Simulation summary

Within DD-PBE0 on HSE06 geometries, Ti at the Zr position adjacent to an O vacancy defect (Ti_{Zr}–Vac_{O}) in monoclinic ZrO2 (P21/c, no. 14) (charge 0, spin 1, on the O site with 3 Zr at a mean 2.09 Å, about C1 symmetry, nucleus: O with 4 Zr at 2.10 to 2.28 Å, 4.92 Å from the atom with the most spin) (remark: the sign means little, as η is near 1) is found to have a quadrupole coupling eQVzz/h of ¹⁷O of 0.65 MHz.

Within HSE, a N vacancy defect adjacent to interstitial H (Vac_{N}–H_{i}) in β-Si3N4 (at the N site with 3 Si neighbors (average distance 1.74 Å), spin moment 0 μB in the 0 charge state and 1 μB in the -1 charge state, with the 0 charge state in a metastable structure) (remark: one charge is never the lowest (negative U); one vibration describes it poorly; such barriers missed their lab check, and real ones can be far lower) is found to have a Marcus capture barrier (electron capture at charge 0) of 0.03 eV and a Marcus capture barrier (hole capture at charge -1) of 1.04 eV.

Within HISS, Si at the Y position (Si_{Y}) in cubic Y2O3 (at the Y site with 6 O neighbors (average distance 2.28 Å), spin moment 0 μB in the -1 charge state and 1 μB in the -2 charge state, with the -1 charge state in a metastable structure) (remark: it has rearranged away from the named sites; the host also self-traps holes; such values missed their lab check) is found to have an emission width at 0 K (hole capture at charge -2) of 0.52 eV.

Interstitial S (S_{i}) in MoN (Pnma, no. 62) (a further low-energy defect structure, host N dislodged to an off-lattice position by S taking its site, 6 Mo and 7 N around the S atom, which lies 0.08 Å from the closest ideal N site) was studied in RPBE on rescaled r2SCAN geometries (remark: not checked against measurements; the small cell strains the interstitial, raising its energy), where its relative energy (above r2SCAN's most stable site, which has S next to 6 Mo and 7 N, host N displaced off the lattice sites; without zero-point energy) equals 0.26 eV.

NbAl3 (I4/mmm, no. 139) (D022 structure, uniaxial tension along [100] at a constant hydrostatic pressure of 8 GPa, all other stress components relaxed, stress and strain measured from the hydrostatic state) was studied in r²SCAN (remark: past the first instability in r2SCAN), where its distance between the Nb-Al neighbours that the load stretches most (at 15% tensile strain) equals 3.033 Å, its distance between the Nb-Al neighbours that the load stretches most (at 16.2% tensile strain) equals 3.055 Å and its distance between the Nb-Al neighbours that the load stretches most (at 17.5% tensile strain) equals 3.124 Å.

Within LAK on r2SCAN geometries, substitutionally Ge-doped MgZnO2 (Pmc21, 6.25% of Mg sites, 1.3×10²¹ cm⁻³) (atomically ordered alloy, neutral dopants on a regular lattice, r2SCAN cell of the dopant-free crystal, SOC off) (remark: not checked against measurements; the valence band edge is ill-defined) is found to have a calculated mean energy of the Ge s level in the gap (above the valence band edge) of 1.50 eV, a calculated bottom of the Ge s level in the gap (above the valence band edge) of 1.34 eV, a calculated top of the Ge s level in the gap (above the valence band edge) of 1.54 eV, a filling of the Ge s level in the gap of 100 % and a share on Ge of the Ge s level in the gap of 30 %.

Te at the As position adjacent to an In vacancy defect (Te_{As}–Vac_{In}) in CuAu-I ordered In0.5Ga0.5As (ordered alloy, ground-state structure in each charge state) was studied in DD-r2SCAN (remark: not checked against measurements), where its lowest principal value of the elastic dipole (positive if it expands the crystal) (charge -2, Fermi level at the valence band top) equals -8.9 eV, its middle principal value of the elastic dipole (positive if it expands the crystal) (charge -2, Fermi level at the valence band top) equals -7.6 eV and its highest principal value of the elastic dipole (positive if it expands the crystal) (charge -2, Fermi level at the valence band top) equals -1.2 eV.

the reaction Hf(Cp)* → Hf* + (Cp)* on Si-terminated HfSi(210) (axes b < c < a) was studied in rev-vdW-DF2 (remark: this method puts whole depositions too far uphill), where its reaction energy (each species adsorbed separately) equals 1.49 eV.